* the gas-phase ligand exchange Ru(EtCp)2 + AlH3 → RuH(EtCp) + AlH2(EtCp): ωB97X-D3(BJ) ΔrS(298 K, 1 bar) 71.8 J/(mol K), ZPE contribution to the enthalpy of reaction -0.5 kJ mol⁻¹
* the gas-phase reaction Ru(chd)(CO)2 + Si(NH2)4 → RuH(NHSi(NH2)3)(chd)(CO)2, second reactant: a molecular model of an amino group; surface modeled: silicon nitride; chd: 1,3-cyclohexadiene: ωB97X-D3(BJ) (remark: a species has a lower, rearranged form; the path may end in a higher isomer of the product) ΔrS(298 K, 1 bar) -183.4 J/(mol K), ZPE contribution to the enthalpy of reaction -2.2 kJ mol⁻¹
* gas-phase ligand-exchange reaction Ir(CH2CHCH2)(CO)3 + BH3 → IrH(CO)3 + BH2CH2CHCH2: ωB97X-D3(BJ) ΔrS(298 K, 1 bar) 46.9 J/(mol K), ZPE contribution to the enthalpy of reaction 3.4 kJ mol⁻¹
* the gas-phase ligand exchange Rh(CH2CHCH2)3 + AlCl3 → Rh(CH2CHCH2)2Cl + Al(CH2CHCH2)Cl2: ωB97X-D3(BJ) ΔrS(298 K, 1 bar) 46.7 J/(mol K), ZPE contribution to the enthalpy of reaction -4.7 kJ mol⁻¹
* gas-phase abstraction Ru(EtCp)(dmpd) + OH → Ru(CH3C(CH2)CHC(CH2)CH2)(EtCp) + H2O, dmpd: 2,4-dimethylpentadienyl: ωB97X-D3(BJ) ΔrS(298 K, 1 bar) 14.9 J/(mol K), ZPE contribution to the enthalpy of reaction -3.0 kJ mol⁻¹
* the gas-phase oxidative addition MoCl4 + NH3 → MoH(NH2)Cl4: ωB97X-D3(BJ) (remark: a species has a lower, rearranged form) ΔrS(298 K, 1 bar) -158.4 J/(mol K), ZPE contribution to the enthalpy of reaction 2.7 kJ mol⁻¹
* gas-phase oxidative addition Ru(C2H5)Cp(CO) + Si2H6 → Ru(C2H5)(SiH3)2Cp(CO): ωB97X-D3(BJ) (remark: the bond is only partly broken in the product) ΔrS(298 K, 1 bar) -182.8 J/(mol K), ZPE contribution to the enthalpy of reaction 17.8 kJ mol⁻¹
* the gas-phase ligand exchange NbCl5 + Zn(C2H5)2 → Nb(C2H5)Cl4 + Zn(C2H5)Cl: ωB97X-D3(BJ) ΔrS(298 K, 1 bar) 3.4 J/(mol K), ZPE contribution to the enthalpy of reaction 2.7 kJ mol⁻¹
* gas-phase ligand exchange Pt(acac)2 + AlCl3 → Pt(acac)Cl + Al(acac)Cl2, acac: acetylacetonate: ωB97X-D3(BJ) ΔrS(298 K, 1 bar) 51.5 J/(mol K), ZPE contribution to the enthalpy of reaction -5.8 kJ mol⁻¹
* gas-phase silylation reaction RhCl(CO)2 + Si2H6 → Rh(SiH3)(CO)2 + SiH3Cl: ωB97X-D3(BJ) ΔrS(298 K, 1 bar) 0.6 J/(mol K), ZPE contribution to the enthalpy of reaction 1.7 kJ mol⁻¹
* gas-phase reaction CoCp(CO)2 + Si(CH3)(OSiH3)3 → Co(CH3)(CO)2 + Si(OSiH3)3(cyclo[CHCHCHCHCH]), second reactant: a molecular model of a methyl; surface modeled: a low-k organosilicate: ωB97X-D3(BJ) ΔrS(298 K, 1 bar) 43.7 J/(mol K), ZPE contribution to the enthalpy of reaction -13.6 kJ mol⁻¹
* the gas-phase protolysis MoCp(CO)2(NO) + HCl → MoCl(CO)2(NO) + CpH: ωB97X-D3(BJ) ΔrS(298 K, 1 bar) 37.9 J/(mol K), ZPE contribution to the enthalpy of reaction 6.1 kJ mol⁻¹